Calculated properties

vitreous GeSe, reaction Ge-Ge + CH3OH → Ge-OCH3 + H-Ge of one molecule with one Ge-Ge bond, at one 2.72 Å bond picked as typical, with the attacked Ge bonded to 2 Se and 1 Ge, and the leaving Ge to 2 Se and 2 Ge at angles of 114°, 115° and 127° to the bond; r2SCAN+rVV10 (remark: barely checked against measurements; a learned potential made the glass; probably about 0.2 eV too low, to judge by coupled cluster on molecules); E_act with respect to the molecule's most favorable state next to the bond: 1.33 eV
a-InGaZnO4 (low density, 5.53 g/cc), O atom (bonded to 1 Ga and 2 Zn; 3.10 Å from the defect) at an O vacancy holding one H (charge -1; as H on metal; the missing O was bonded to 1 Ga and 2 Zn; nearest metals Zn at 1.2 Å, Zn at 1.8 Å, Ga at 1.9 Å, Zn at 3.3 Å and Ga at 3.8 Å); HSE06 on r2SCAN geometries (remark: such values missed their lab check; a learned potential made the glass; it may ionize in a larger cell; metals trap two of the electrons, and in HSE06 such forms are almost never as stable as charge +1); NQCC C_Q for ¹⁷O: 5.31 MHz
a-GaZnO (Ga:Zn = 1:1), O atom (bonded to 2 Ga and 1 Zn at 1.82 to 2.18 Å), defect-free, quenched sample 3; HSE06 on r2SCAN geometries (remark: such values missed their lab check; a learned potential made the glass); NQCC C_Q for ¹⁷O: 4.07 MHz
p(2×2) asymmetric-dimer phase of bare Si(100), band of the C-C stretch of CH bonded to two C and Hf (mixed with the bend of CH bonded to two C and Hf; the higher in wavenumber of 2 such; 2 modes per cell) at the reacting site after the step HfCp(NMe2)3 → Hf(C5H5)(NMe2)2* + NMe2*, 1.2 nm² cell; DFT-PBEsol (remark: not checked against measurements; the product may have lower forms); I_IR per cell (E ⊥ surface): 0.5 km/mol
Cu substituting for Si at the coincidence interface of tetragonal MoSi2(110) with Ti(0001), one solute atom per 0.71 nm², matched at 4:9 surface cells, rotated by 0.1°, Ti strained by 2.8% and 2.5%; DFT-r2SCAN (remark: this method missed its lab check; an idealized interface, with no sites tried inside the Ti; a lower structure may exist; a lower, rearranged form isn't counted; the conductor would break within itself first); free-surface minus interface segregation energy per solute atom (Rice-Wang, negative = embrittling), with the solute on the Ti fracture surface: 0.17 eV; segregation-induced change in ideal work of fracture per unit area, solute ending up on the Ti fracture surface: 0.04 J/m2
wet-chemical oxidation of silicon by an aqueous HF/H2O2 mixture as modeled at the Si-Si bond of the Si(SiH3)3-SiH3 cluster, 3 further explicit waters, etchant at 1 mol/L, its parts already together, multistep oxidation; LC-ωPBE-D3(BJ)/SMD//B3LYP-D4 (remark: this method missed its lab check); overall free-energy barrier ΔG‡ (25 °C, largest climb from the reactants or any earlier minimum): 149.3 kJ mol⁻¹; log10 of the reaction rate per bond in 1/s from the Eyring equation at 25 °C with the preassociated etchant complex at 1 M: -13.4
product complex formed when Ta(N(CH3)2)5 is silylated by Si2H6 in the gas phase to Ta(N(CH3)2)4(SiH3) and SiH3N(CH3)2, singlet; PW6B95-D3(BJ)//ωB97X-D3(BJ) (remark: not checked against measurements); enthalpy at 298 K with respect to the infinitely separated reactants: -2.3 kJ mol⁻¹
AsGa, Sb replacing Ga (Sb_Ga), net spin 0 μB at charge +2 and 1 μB at charge +1; r2SCAN + one-dimensional multiphonon theory with HSE06 coupling (remark: other routes probably dominate; such values missed their lab check badly, and real capture can be far faster); direct MPE hole capture cross section at room temperature (initial charge +1): 2.3e-19 cm²
clean MgO(100) surface, ligand transfer O* + PCl3 → O-PCl2* + Cl*, which hands Cl to a top Mg atom (originally bonded to 5 O), 1.41 nm² cell; rev-vdW-DF2//r2SCAN+rVV10 (remark: not checked against measurements; a higher saddle may lie on the way; the saddle covers only a later part of the step; the saddle covers only part of the step; the saddle may be that of another motion); backward reaction barrier: 0.04 eV
AA-stacked bilayer 1T-CdI2, sites lettered from the bottom, anions in capitals; rev-vdW-DF2 (remark: not checked against measurements); interlayer C-mode frequency (rigid-layer approximation): 12.0 1/cm; rigid-layer breathing mode frequency: 22.2 1/cm
amorphous In-Zn oxide (In:Zn = 1:2), O atom (neighbours Zn at 1.97 Å (which has 4 O), Zn at 1.98 Å (4 O), Zn at 2.02 Å (4 O), In at 2.16 Å (6 O)), defect-free, quenched sample 3; HSE06 ΔSCF on r2SCAN geometries (remark: not checked against measurements; a learned potential made the glass); O 1s chemical shift in binding energy, referenced to the average of all O sites in the defect-free film: -0.11 eV
Ni(iPr-dad)2 adsorbed on Ni/Si-terminated NiSi(010) (axes b < a < c), iPr-dad: 1,4-diisopropyl-1,4-diazabutadiene; r2SCAN+rVV10//rev-vdW-DF2 (remark: the same calculation in rev-vdW-DF2 missed its lab check); ΔE_ads (negative for stable adsorption): -3.89 eV; energy of formation from Ni(s), CH4(g), NH3(g) and H2(g): 13.99 eV
Ti(CH3)Cl2 adsorbed on the Si/Ti-terminated Ti5Si3(0001) surface; rev-vdW-DF2 (remark: the program warned about an electronic state); shortest adsorbate-surface Ti-Ti bond length: 2.64 angstrom; closest Ti(ads)–Si(surf) contact: 2.70 angstrom; closest C(ads)–Ti(surf) contact: 2.33 angstrom; closest Cl(ads)–Ti(surf) contact: 2.45 angstrom; adsorbate Ti–C bond length: 2.21 angstrom; longest C-H bond length in the adsorbate: 1.12 angstrom
elementary step CHCN* → CH* + CN* over Al/Cu-terminated η2-CuAl(001) with lattice axes ordered b < c < a; optB88-vdW//rev-vdW-DF2 (remark: not checked against measurements); surface reaction energy ΔE, each adsorbate in its own cell: 0.61 eV
α-cristobalite SiO2(101) with 4.9 single silanols per nm², reaction O-GeH3* + H2O → O-GeH2(OH)* + H2 (co-reactant's ligand exchange; following O-H* + Ge2H6 → O-GeH3* + GeH4; the grafted Ge is bonded to one O of the surface; GeH3 = germyl), 1.63 nm² cell; transition-state theory on RPBE//r2SCAN+rVV10 (remark: r2SCAN+rVV10 missed its lab check on barriers); log10(r/s⁻¹) per free site from the gas at 1 Torr and 100 °C: -20.3; log10(r/s⁻¹) per free site from the gas at 1 Torr and 200 °C: -16.1; log10(r/s⁻¹) per free site from the gas at 1 Torr and 300 °C: -13.3; log10(r/s⁻¹) per free site from the gas at 1 Torr and 400 °C: -11.4; log10 k for the surface reaction of the adsorbed reactant (k in s⁻¹, 100 °C): -13.0; log10 k for the surface reaction of the adsorbed reactant (k in s⁻¹, 200 °C): -8.1
titanium grain-boundary diffusion along the CSL Σ5 (210)[001] symmetric tilt boundary in face-centred cubic copper; RPBE (remark: the same calculation in r2SCAN missed its lab check); ΔE_sub of Ti relative to the most stable Ti state there: 0.00 eV; energy of the Ti–vacancy pair on the Cu lattice sites above the Ti ground-state configuration there: 0.05 eV; energy difference between the Ti interstitial or interstitialcy and the most stable state of Ti there: 0.11 eV
bond-breaking step MoO2Br2* → MoO2Br* + Br* on aluminum-precovered molybdenum (321), 5.4 Al nm⁻², 1.11 nm² cell; harmonic transition-state theory on optB88-vdW//rev-vdW-DF2 (remark: the same calculation in rev-vdW-DF2 missed its lab check on clean surfaces' barriers; may be too fast, as any rise to the separated fragments isn't counted); log10 of the reactive sticking coefficient at 300 °C: 0.0
alpha-Al2O3 (R-3c, No. 167), Zn–Zn defect pair (Zn_Al–Zn_Al), in its lowest form at each charge; DFT-r2SCAN (remark: the spin is unsure; the supercell may bias an open shell's anisotropy; not checked against measurements); dE_f/dε_∥ ((001) biaxial strain, tension positive, charge state +1, E_F = E_VBM): -126 meV/%; minimum ∂E_form/∂ε over orientations, uniaxial tension along [100] with lateral relaxation, charge state +1, Fermi level at E_v: -58 meV/%; maximum strain derivative of the defect formation energy over orientations, uniaxial tension along [100], charge state +1, Fermi level at the VBM: -33 meV/%
SiO2/Si0.75Ge0.25(001) strained to Si, Si atom (bonded to 3 O at 1.63 to 1.65 Å and 1 Si at 2.47 Å; 1.4 Å from the defect's centre; 5.9 Å into the amorphous SiO2 from the other interface) at an O vacancy (charge 0; 5.6 Å into the amorphous SiO2 from the interface) in a stack; r2SCAN ΔSCF on HSE06 geometries (remark: atoms' shifts narrowly missed their lab check; one small model of the interface; the alloy is an ordered stand-in; the frozen core made Si's shifts 12% too large in test molecules); ΔBE (Si 2p, same atom, with defect minus without): -0.63 eV
Bi3SbTe6 (R-3m, No. 166), C replacing Te (C_Te), an ordered alloy, on the 6c site with 3 Bi neighbours at a mean 3.07 Å; DD-RSH-CAM (remark: a lower state may be missing; this method missed its lab check on levels); zero-phonon line (ZPL) for electron capture at q = -1: 0.41 eV; Franck–Condon shift for electron capture at charge -1: 0.32 eV; mean phonon energy ħω for electron capture at q = -1: 13 meV; lower bound on the Huang–Rhys factor S for electron capture in charge state -1: 25.3; classical barrier for electron capture by multiphonon emission at a center of charge -1: 0.01 eV
Hf–O bond cleavage in Hf(OH)F2-OHf(OH)3 (a cluster model of HfO2) by HF together with H3O⁺ in aqueous solution, 3 further explicit waters, etchant at 1 mol/L, its parts already together, a path on which the metal first binds the new group; LC-ωPBE-D3(BJ)/SMD//B3LYP-D4 (remark: this method missed its lab check; the change with temperature is unreliable; the metal has fewer neighbors than in many solids, so may react far more easily than its film; the metal may hold too few waters; ωB97M-V's barriers on metals are below measured ones; forms with a further bridge, which can be much lower, were left out); log10 of the reaction rate per bond in 1/s from the Eyring equation at 80 °C with the preassociated etchant complex at 1 M: 3.8
polar orthorhombic (Pca21) HfO2 with Sc on 6.25% of the cation sites and compensating vacancies on 1.56% of the O sites, clamped to the polar phase's (111) plane at +1% biaxial strain, in its own lowest orientation, one quasi-random Hf30Sc2O63 cell; r2SCAN+rVV10; average volume per cation: 33.52 Å3; average in-plane stress (positive = tensile, negative = compressive): 3.7 GPa
N2O adsorbed on chlorinated rutile TiO2(110), with 2.6 terminal Cl and 2.6 bridging Cl per nm², coverage 0.87 per nm², intact; RPBE-D3//r2SCAN+rVV10 (remark: not checked against measurements; depends on the slab's thickness); binding energy to the surface (negative if bound): -0.39 eV
InN (11-20) surface, otherwise clean, reaction NH3(g) + Cl* → NH2* + HCl(g) (exchange with a surface group; the molecule's H atom bonds to the surface group's Cl atom, and the rest of the molecule stays on the surface) at a surface In atom, a neighbouring N bears H, 1.40 nm² cell; r2SCAN+rVV10 (remark: not checked against measurements; no saddle was found; the reference surface relaxed to a lower form; the surface rearranged as it relaxed); surface reaction barrier from the adsorbed reactant, E_act: 3.08 eV